DFT results

CuTlSe2 (space group I-42d), (110) surface, 6.2 Å film | MACE-MPA-0 (machine-learned potential) | surface energy γ 0.3 J m⁻²
PdNiSi2(100) surface (space group Pmn21), 10.1 Å thick layer | r2SCAN+rVV10 | surface energy γ 1.9 J m⁻²
InAlAsSb(11-20) surface (space group P3m1), 8.5 Å thick layer | SevenNet-0 (machine-learned potential) | surface energy γ 0.3 J m⁻²
PbAl2HfO6(11-20) surface (space group P-3m1), 7.0 Å thick layer | CHGNet 0.3.0 (machine-learned potential) | surface energy γ 0.4 J m⁻²
MoCoNiSi6(100) surface (space group I4mm), 3.6 Å thick layer | DFT-PBE | surface energy γ 1.4 J m⁻²
PtNiGe2(010) surface (space group P21/m), 5.4 Å thick layer | DFT-PBEsol | surface energy γ 1.5 J m⁻²
Ta2NbC3(001) surface (space group I4/mmm), 6.7 Å thick layer | DFT-PBE (remark: doubtful: it includes the strain energy of another functional's geometry) | surface energy γ 1.5 J m⁻²
WPt3(100) surface (space group I4/mmm), 5.9 Å thick layer | DFT-r2SCAN | surface energy γ 2.6 J m⁻²
B11 ZrAg(001) surface, 13.1 Å thick layer | r2SCAN+rVV10 | surface energy γ 2.7 J m⁻²
ilmenite-type NiTiO3(0001) surface, 9.0 Å thick layer | DFT-r2SCAN (remark: not the ground state; doubtful: it includes the strain energy of another functional's geometry) | surface energy γ 1.7 J m⁻²
rock-salt ZrN(110) surface, 4.8 Å thick layer | DFT-r2SCAN | surface energy γ 2.9 J m⁻²
Ag2NiSn(100) surface (space group Pmn21), 9.1 Å thick layer | vdW-DF-C09 (remark: doubtful: it includes the strain energy of another functional's geometry) | surface energy γ 1.2 J m⁻²
PdSn4 (space group Ccce), (001) surface, 6.4 Å film | DFT-PBEsol | surface energy γ 0.8 J m⁻²
α-WP2(110) surface, 8.7 Å thick layer | DFT-PBEsol | surface energy γ 1.6 J m⁻²
Zr3Ga2(100) surface (space group P4/mbm), 3.6 Å thick layer | DFT-r2SCAN (remark: doubtful: it includes the strain energy of another functional's geometry) | surface energy γ 2.2 J m⁻²
Sc4AlInN6(010) surface (space group Cmmm), 6.7 Å thick layer | DFT-PBE | surface energy γ 1.0 J m⁻²